Simulation summary

With TASK, we obtain for AlZn2PN4 [I-4, #82] a hole mass (harmonic mean over directions) of 1.165 m_e.